rev-vdW-DF2 predicts that benzaldehyde adsorbed on TiN(111), with a full layer of O in the places of the next N, and H on one O in three (intact molecule, surface coverage 1.08 nm^-2) (remark: an idealized termination; a bond of the surface opens) has a shortest adsorbate–surface O–Ti distance of 1.88 Å.